First-principles data

first intermediate in the aqueous cleavage of the Ge-N bond of Ge(OH)3-NHGe(OH)3 (a cluster model of the oxidised surface of a nitride of Ge) by HF, 3 further explicit waters, etchant at 1 mol/L, associative path; at this point: adduct; B3LYP-D4/C-PCM; Ge–N distance to the leaving group: 1.841 angstrom; new Ge–F bond length: 1.916 angstrom; ∠(new ligand–central atom–leaving group): 87 deg
gaseous Nb(NtBu)Cl3, name: (tert-butylimido)trichloroniobium; ωB97X-D3(BJ); Nb–N separation: 1.708 angstrom; Nb–Cl distance (center to ligand): 2.291 angstrom; Cl–Nb–Cl angle: 113 deg; angle between the Nb–Cl and Nb–N bonds: 106 deg
Hf(NEt2)4 adsorbed on 4H-SiC(0001), with one OH on each top Si atom, adsorbed as the whole molecule, 0.56 per square nanometre; r²SCAN+rVV10 (remark: an idealized termination); deformation energy of the surface: 0.01 eV; E(adsorbate in adsorbed geometry) − E(relaxed free adsorbate): 0.06 eV; interaction energy of the deformed adsorbate and surface: -1.01 eV; non-local dispersion part of the adsorption energy: -0.76 eV
unsupported 6-cation-layer HfO2 (100) slab cleaved from the centrosymmetric orthorhombic Pbcn phase, indexed with a = 4.9 Å, b = 5.7 Å, c = 5.2 Å, clean slab biaxially strained by +1.5%; r²SCAN+rVV10 (remark: not checked against measurements); in-plane stress along the 5.28 Å cell edge in the bulk crystal at the same strain (tensile positive): 3.22 GPa; σyy of the identically strained bulk (in-plane y ⊥ 5.28 Å lattice vector, tensile > 0): 2.31 GPa; σ12 magnitude for bulk material strained to match the film (axis 1 along the 5.28 Å cell edge, axis 2 in-plane): 0.00 GPa; surface stress f along the 5.28 Å cell axis (f > 0 for tension): -4.41 N/m; surface stress in the in-plane direction orthogonal to the 5.28 Å edge of the surface cell (positive values tensile): -1.37 N/m; unsigned shear surface stress along the cell's 5.28 Å side: 0.00 N/m
elementary step CH2CHCCHCHCHC* + O* → CHCHCCHCHCHC* + OH* on Rh(111); r²SCAN+rVV10//rev-vdW-DF2 (remark: not checked against measurements; the slab's lower magnetic state isn't used); reaction energy relative to isolated adsorbed species, without coadsorbate interactions: 0.08 eV
aqueous Si–N cleavage of the Si(NH2)2F-NHSiH3 cluster model of SiN_x with water as the reactant and H3PO4 as the promoter, 3 additional explicit water molecules, 1 M etchant, associative mechanism; PBE0-D3(BJ)/SMD//B3LYP-D4 (remark: this method missed its lab check); Gibbs free energy change for forming the third intermediate (adduct) from the isolated reactants at 25 °C: -50.5 kJ/mol; Gibbs free energy of the fourth transition state (2 H transfers) relative to the separated reactants at 25 °C: -52.5 kJ/mol; free energy ΔG of the fourth reaction intermediate referenced to infinitely separated reactants (adduct, 25 °C): -62.0 kJ/mol; ΔG of TS5 (Si–O cleavage) vs. separated reactants at 25 °C: 2.7 kJ/mol; ΔG of the fifth intermediate (adduct) vs. separated reactants at 25 °C: -54.3 kJ/mol; Gibbs energy of the sixth transition state relative to the separated reactants (Si-O forms, 25 °C): -6.4 kJ/mol
Ga2O3 [C2/m], (-201) surface, β-gallia-type structure, axes b < c < a, β = 104°, 18.8 Å slab, relaxed in the 1×1 cell, a corrugated cut whose sides interlock by 0.03 Å, with Ga outermost on both sides, for the O atom 0.42 Å below the outermost atom; r2SCAN; outward displacement from the ideal bulk position: 0.07 angstrom; displacement parallel to the surface from the ideal bulk site: 1.00 angstrom; q_Bader: -1.28 e; closest O-Ga contact: 1.838 angstrom
Zr(MeCp) adsorbed on Si-terminated ZrSi2(021) (axes c < a < b); rev-vdW-DF2; adsorbate net charge from Bader charge analysis: 0.92 e; change in work function due to adsorption of one adsorbate per 0.92 nm²: -0.66 eV; highest harmonic vibrational frequency of the adsorbate: 3145 cm^-1
gallium silicate wet-etch step in which aqueous HF2⁻ cleaves the Ga–O bond of the model cluster [Ga(OH)3-OSi(OH)3]⁻, extra explicit H2O: 3, etchant: 1 mol/L, path: alternative to lowest found, mechanism: metal binds incoming group first; ωB97M-V/C-PCM//B3LYP-D4 (remark: this method missed its lab check; continuum solvation is poor at so high a charge; the metal has fewer neighbors than in many solids, so may react far more easily than its film; the metal may hold too few waters; ωB97M-V's barriers on metals are below measured ones; forms with a further bridge, which can be much lower, were left out); maximum Gibbs energy rise from the reactants or any minimum to a later transition state at 25 °C: 39.9 kJ/mol
ruthenium (10-10) surface, bare before adsorption, with 13.1 × 10¹⁴ O atoms/cm² adsorbed, reaction O(g) → O(surface), 0.92 nm^2 surface supercell; RPBE//r²SCAN+rVV10 (remark: r2SCAN+rVV10 missed its lab check; r2SCAN+rVV10's magnetism here may be an artefact); cumulative average reaction energy up to this coverage, starting from zero: -4.79 eV
copper (100) surface, bare before adsorption, with 15.8 × 10¹⁴ N atoms/cm² adsorbed, reaction NH3(g) → N(surface) + 3/2 H2(g), 1.01 nm^2 surface supercell; r²SCAN+rVV10 (remark: this method missed its lab check; a rebuilt layer, which a real surface needn't reach); cumulative average reaction energy up to this coverage, starting from zero: 1.70 eV
ion-pair production in the gas phase (e + RuCl3Br → RuCl3⁺ + Br⁻ + e); r²SCAN-D4//ωB97X-D3(BJ) (remark: not checked against measurements; a ground state's spin is unsure); reaction threshold energy from thermochemistry at 0 K: 8.08 eV
elementary step SiHCl2* + * → SiHCl* + Cl* on Mo(321); r²SCAN+rVV10//rev-vdW-DF2 (remark: not checked against measurements); reaction energy relative to isolated adsorbed species, without coadsorbate interactions: -1.17 eV
CNH2_ads → CNH_ads + H_ads on silicon-terminated NbSi2(10-12); harmonic transition-state theory on RPBE//rev-vdW-DF2 (remark: the surface itself rearranges); log10 k_fwd (s⁻¹) at 200 °C: 4.5; log10 k_fwd (s⁻¹) at 300 °C: 6.1; log10 k_fwd (s⁻¹) at 400 °C: 7.2; log10 of the reverse rate constant in s⁻¹ at 300 °C, per site at unit coverages: 2.0
amorphous In-Ga oxide (In:Ga = 1:5), In atom (neighbours O at 2.07, 2.10, 2.14 and 2.18 Å; nearest metal Ga at 2.90 Å; 3.94 Å from the defect) with the most spin in its sphere at an O vacancy holding one H (charge 0; as H on metal; the missing O was bonded to 1 In and 2 Ga; nearest metals Ga at 1.8 Å, In at 2.1 Å, Ga at 2.7 Å, Ga at 3.5 Å and Ga at 3.6 Å); HSE06 on r²SCAN geometries (remark: a learned potential made the glass; it may ionize in a larger cell; this form is never the stable one in HSE06); s-like net spin within the atom's PAW radius: 0.195 electrons; α minus β p-electron population in the atom's PAW sphere: 0.055 electrons; l = 2 spin population in the atom's PAW augmentation sphere: 0.006 electrons
alpha-quartz SiO2 [P3221], interstitial Pt; DD-RSH-CAM (remark: a lower state may be missing; a further charge may be stable; this method missed its lab check); minimum stable charge state: -4 e